{"formula": "rearranged form of amorphous SiO2 with F", "case": "one impact of a neutral 25 eV Cl atom, incident along the normal, on a line that passes 0.56 Å from F 1.4 Å below the top and 0.92 Å from Si 2.3 Å below the top, slab at 0 K, at the moment of the greatest force on the projectile", "xc": "r²SCAN molecular dynamics", "remark": "one trajectory, not a mean; a learned potential made the glass", "force acting on the projectile [eV/Å]": 25.0, "d(projectile–nearest F) [Å]": 1.42, "kinetic energy E_kin of the bombarding particle [eV]": 11.83}
{"formula": "gas-phase ion-pair formation e⁻ + TaPhF4 → TaPhF3⁺ + F⁻ + e⁻", "xc": "B2GP-PLYP-D3(BJ)//ωB97X-D3(BJ)", "remark": "not checked against measurements", "thermochemical threshold Eth(0 K) [eV]": 9.28}
{"formula": "monoclinic HfO2", "sg": "P21/c", "case": "N on O's site, charge -1, on the O site with 4 Hf at 2.14 to 2.25 Å, atom: O with 3 Hf at 2.02 to 2.15 Å and 1 N at 2.57 Å, 2.6 Å from the defect", "xc": "r²SCAN ΔSCF", "remark": "such values missed their lab check", "O 1s core-level shift relative to the same site in the perfect crystal [eV]": -0.38, "O 1s core-level shift with respect to the site-averaged pristine bulk value [eV]": -0.63, "initial-state O 1s binding-energy shift with respect to the corresponding site in the pristine crystal [eV]": -0.34, "screening contribution to the O 1s binding-energy shift with respect to the corresponding site in the pristine crystal [eV]": -0.04}
{"formula": "CHCCCH2CHC* + O* → CHCCCHCHC* + OH* on Rh(211)", "xc": "optB88-vdW//rev-vdW-DF2", "remark": "the same calculation in rev-vdW-DF2 missed its lab check", "reaction barrier referenced to the separately adsorbed reactants [eV]": 1.19}
{"formula": "polar orthorhombic (Pca21) Hf0.5Zr0.5O2 with Sr on 3.12% of the cation sites and compensating vacancies on 1.56% of the O sites", "case": "(001) film at +2% biaxial strain, one quasi-random Zr16Hf15SrO63 cell", "xc": "DFT-LDA", "remark": "not checked against measurements", "lattice parameter a [Å]": 5.311, "lattice parameter b [Å]": 5.103, "unit-cell parameter c [Å]": 4.972}
{"formula": "am-InGaZnO4", "case": "O atom (bonded to 2 In, 1 Ga and 1 Zn; to 2 In and 1 Ga without the defect; 2.85 Å from the defect) at interstitial H (charge -1; as a hydroxyl; nearest metals In at 2.4 Å, Zn at 2.5 Å, Ga at 2.6 Å, Zn at 2.9 Å and In at 3.0 Å)", "xc": "HSE06 on r²SCAN geometries", "remark": "such values missed their lab check; a learned potential made the glass; the structure isn't a minimum in HSE06; it may ionize in a larger cell; metals trap two of the electrons, and in HSE06 such forms are almost never as stable as charge +1", "¹⁷O C_Q [MHz]": 4.03}
{"formula": "rocksalt magnesium oxide", "case": "boron in an interstitial position (B_{i})", "xc": "r²SCAN with HSE06 band edges", "remark": "a lower state may be missing; an unsure finite-size correction; the host's gap may be too narrow", "(3+/0) transition level above the valence band [eV]": 4.48, "(3+/0) transition level below the conduction band [eV]": 2.06}
{"formula": "TiN(100) (clean surface)", "case": "MoF6 adsorbed on a full inhibitor layer of acetic acid (bound by AcOH → C2H3O2* + ½ H2; 5.6 per nm²), less one molecule per cell,, A = 1.78 nm² per cell", "xc": "optB88-vdW//r²SCAN+rVV10", "remark": "not checked against measurements", "molecular adsorption energy, E(surface + molecule) − E(surface) − E(molecule) [eV]": -3.47}
{"formula": "diamond cubic Si", "sg": "Fd-3m", "case": "interstitial C, neutral", "xc": "r²SCAN + T-matrix and Boltzmann transport", "remark": "this method missed its lab check; rough, as its electronic state depends on the k-points; rough, as an atom is too loosely held to be harmonic", "lattice thermal conductivity (LTC) with 1 × 10^17 defects/cm^3 at T = 300 K [W m-1 K-1]": 164, "lattice component of the thermal conductivity at 300 K with 1 × 10¹⁸ defects per cm³ [W m-1 K-1]": 158, "lattice thermal conductivity at 300 K for a defect concentration of 1 × 10¹⁹ cm⁻³ [W m-1 K-1]": 129, "lattice heat conductivity for 1 × 10²⁰ defects per cubic centimetre at 300 K [W m-1 K-1]": 68.0}
{"formula": "bare Mo(110)", "case": "reaction NMe2* + H* → HNMe2 (ligand's removal by adsorbed hydrogen; following HNMe2 → NMe2* + H*), 1.12 nm² cell", "xc": "rev-vdW-DF2//r²SCAN+rVV10", "remark": "not checked against measurements; its electronic state is in doubt", "ΔEr to the adsorbed product state, prior to desorption [eV]": 0.79, "desorption energy of the volatile product [eV]": 1.31}
{"formula": "gas-phase abstraction Ru(chd)(CO)3 + CH3 → Ru(cyclo[CH2CHCHCHCHCH])(CO)3 + CH4", "case": "chd: 1,3-cyclohexadiene", "xc": "transition-state theory with Eckart tunneling on ωB97M-V//ωB97X-D3(BJ)", "remark": "not checked against measurements", "log10 k at 100 °C (high-pressure limit, k in cm³ molecule⁻¹ s⁻¹)": -17.2, "log10 k at 200 °C (high-pressure limit, k in cm³ molecule⁻¹ s⁻¹)": -16.4, "log10 k at 300 °C (high-pressure limit, k in cm³ molecule⁻¹ s⁻¹)": -15.8, "log10 k at 400 °C (high-pressure limit, k in cm³ molecule⁻¹ s⁻¹)": -15.4}
{"formula": "Cu2O(100) with 5.6 bridging OH/nm² (model of native copper oxide)", "case": "H2 adsorbed on a full inhibitor layer of acetic acid (bound by AcOH + OH* → C2H3O2* + H2O; 5.6 per nm²), A = 1.43 nm² per cell", "xc": "optB88-vdW//r²SCAN+rVV10", "remark": "r2SCAN+rVV10 missed its lab check on layers' densities and losses; the reference surface relaxed to a lower form", "molecular adsorption energy, E(surface + molecule) − E(surface) − E(molecule) [eV]": -0.06}